DFT results

a Ge dangling bond (backed by three Ge) near the interface of GeO2 on Ge(001), 1.5 Å into the Ge from interface 2, total charge 0, reaction: Ge• + HCl → Ge-Cl + H | r2SCAN (remark: one path at one site in one model; the released atom ends up bonded, not free; an end point may not be fully relaxed; the path dips below its start; the reactants have a lower arrangement; not checked against measurements) | EIS relative to neutral DB + HCl(g): 1.10 eV
germanium dangling bond with three silicon neighbors near the interface between SiO2 and relaxed Si0.75Ge0.25(001), 0.5 Å into the Si0.75Ge0.25 from interface 2, total charge 0, reaction: Ge• + HCl → Ge-Cl + H | LC-ωPBE (remark: one path at one site in one model; the released atom ends up bonded, not free; not checked against measurements) | EIS relative to neutral DB + HCl(g): 0.19 eV | apparent activation energy relative to the separated neutral dangling bond and gas-phase HCl: 1.38 eV | final-state energy on the reaction path, measured from the unreacted neutral dangling bond and isolated HCl: 0.43 eV